Compound & Case & Method & Remark & Al–C bond length in the adsorbate [Å] & Longest C-C bond length in the adsorbate [Å] \\
\hline
Al(CH3CH(CH2)CH3)3 adsorbed on Al-terminated θ-CuAl2(001) precovered with 5.5 I per nm² & 1.83 nm² cell & rev-vdW-DF2 & it may split as it lands; the search may have missed a lower arrangement of the layer & 2.00 & 1.54 \\